We ran r2SCAN on r2SCAN+rVV10 geometries on a surface Mo atom (bonded to O and 10 Mo, and to N of the adsorbate; 1.1 Å below the adsorbate-free surface's top heavy atom) beside the adsorbed product of the step NH3 → NH2* + H* (NH3 dissociates at a bond to H) on Mo(110) with half a monolayer of O adsorbed at three-fold hollows in a (2×1) pattern (θ = 0.89 nm⁻²) (remark: the product may have lower forms) and found that its ground-state Bader charge of Mo is 0.60 e and its Bader charge on core-ionised Mo, counting the hole's positive charge is 0.14 e.